Li₄OBr₂ (Fmmm) by vdW-DF3-opt2 -> calculated VBM–CBM gap 4.6 eV